4H-SiC in P63mc, F on C's site, 4H polytype, hexagonal (h) C site, charge -1, F relaxed off the site, no free-carrier scattering, 1e20 defects/cm³ by r2SCAN + T-matrix and Boltzmann transport (remark: this method missed its lab check on dopants that give free carriers; the defect's scattering is probably a little low) -> lattice thermal conductivity at 300 K (perpendicular to c) 173 W/(m K), lattice thermal conductivity at 300 K (along c) 150 W/(m K)